amorphous La0.6Zr0.4O1.7 on AlGaAs2 was studied in r2SCAN with hybrid band edges (remark: a learned potential made the glass; this method failed its lab check), where its conduction-band offset ΔE_c (La0.6Zr0.4O1.7 relative to AlGaAs2) equals 1.336 eV and its valence-band offset ΔE_v (barrier for holes) equals 2.476 eV.

the MgPdF6(01-12)/Ag2GeO3(010) interface was studied in r2SCAN+rVV10, where its ideal work of separation (W_sep) equals 0.75 J/m^2, its minimum interfacial distance equals 2.03 Å and its interface dipole (ID) equals 1.41 eV.